DFT results

SiClI adsorbate on the Co/Si-terminated CoSi₂(110) facet by RPBE//rev-vdW-DF2 (remark: the same calculation in rev-vdW-DF2 missed its lab check) → E_f (vs. HCl(g), SiH₄(g), HI(g), H₂(g)) -1.75 eV
N interstitial near the SiO₂/Si₃N₄ interface, 1.1 Å into the amorphous SiO2 from interface 2, bonded to 1 N + 1 Si at charge +1, bonded to 3 Si at charge -3, Fermi level at the VBM of amorphous Si3N4, against N2 molecules by r²SCAN (remark: one site in one model; its depth differs with its charge; not checked against measurements) → formation energy of the +1 charge state 3.24 eV
RhO(EtCp) adsorbed on Rh(100) by optB88-vdW//rev-vdW-DF2 (remark: the same calculation in rev-vdW-DF2 missed its lab check; a bond is so stretched that an adsorbate may be little more than its pieces) → formation energy referenced to solid Rh and gas-phase CH₄, H₂O and H₂ 5.60 eV
Al_Si defect near the interface of SiO₂ with the polar faces of Al₀.₂₅Ga₀.₇₅N, 1.7 Å into the amorphous SiO2 from interface 1, the metal face, (0001), of Al0.25Ga0.75N against SiO2, at a site bonded to 4 O, Fermi level at the VBM of Al0.25Ga0.75N, against fcc Al and Si by r²SCAN (remark: one site in one model; not checked against measurements) → formation energy of the +1 charge state 2.22 eV, formation energy of the 0 charge state 2.08 eV, formation energy of the -1 charge state 2.57 eV
Cu(C₂H₄) on the θ-CuAl₂(101) surface terminated by Al and Cu by rev-vdW-DF2 (remark: this method missed its lab check) → ΔEf (vs. Cu(s), CH₄(g), H₂(g)) 1.79 eV
SiH₂CH₃_ad on the NiSi(111) facet terminated by both Ni and Si and already bearing CH₂CHCH₂ at a surface density of 1.7 nm⁻², in-plane cell area 1.16 nm² by optB88-vdW//rev-vdW-DF2 (remark: the same calculation in rev-vdW-DF2 missed its lab check on clean surfaces) → formation energy taking CH₄(g), SiH₄(g) and H₂(g) as reference states -0.75 eV, adsorption energy difference from the bare surface (positive if weaker) 0.00 eV
CHC(O)O adsorbed on Ir(100) by RPBE//rev-vdW-DF2 (remark: the same calculation in rev-vdW-DF2 missed its lab check) → formation energy taking CH₄(g), H₂O(g) and H₂(g) as reference states 3.38 eV
Al(C₂H₅)₃Cl* on Al-terminated NiAl(100) by rev-vdW-DF2 (remark: this method missed its lab check) → formation energy referenced to solid Al and gas-phase CH₄, HCl and H₂ 0.97 eV